{"formula": "phosphosiderite (FePO4·2H2O)", "xc": "r2SCAN+U", "average on-site plus induced spin moment μ_s per Fe [μ_B]": 5}
{"formula": "Cs3Ce2AcSe6", "sg": "C2/m", "xc": "r2SCAN+rVV10", "formation enthalpy [eV per atom]": -2.0}
{"formula": "Sc4SnTe4", "sg": "C2/m, #12", "xc": "r2SCAN+rVV10", "formation enthalpy [eV per atom]": -1.3}
{"formula": "MnPtRhO6", "sg": "P-31c, #163", "xc": "r²SCAN", "DOS at the Fermi level [per eV per atom]": 0.36}
{"formula": "SrAgGe", "sg": "P-6m2, #187", "xc": "r²SCAN", "average net Bader charge per Sr atom [e]": 1.40, "average net Bader charge per Ag atom [e]": -0.55, "average net Bader charge per Ge atom [e]": -0.85}
{"formula": "Pr8CoGa3", "sg": "P6_3mc, #186", "xc": "r²SCAN", "remark": "4f moments left out", "d ln M/d ln V": 3.09, "inverse volume compressibility [GPa]": 41.5}
{"formula": "KLi2As", "sg": "Pmmn", "xc": "r2SCAN shifted to the HSE06 gap", "n (E ∥ a, λ = 589 nm)": 2.58, "refractive index at 589 nm for light polarized along b": 2.81, "index of refraction for c-polarized light (589 nm)": 2.89}
{"formula": "C15H14CoN2O4", "sg": "P-1, #2", "xc": "r2SCAN+rVV10", "Bader volume averaged over N sites [Å^3]": 12.9, "Bader volume averaged over H sites [Å^3]": 6.1, "Bader volume averaged over Co sites [Å^3]": 9.7, "Bader volume averaged over C sites [Å^3]": 9.3, "Bader volume averaged over O sites [Å^3]": 15.6}